Compound, Space group, System, Method, Remark, E_f [eV/atom], experimental value
MoN, C2/m, -, DFT (LDA), doubtful: it includes the strain energy of another functional's geometry, -0.7, MoN (phase not stated): formation enthalpy = -17 kcal/mol
InGaS2, I4/mcm, started as I4/mcm, PET-OMAD-S (machine-learned potential), doubtful: it includes the strain energy of another functional's geometry, -0.5, -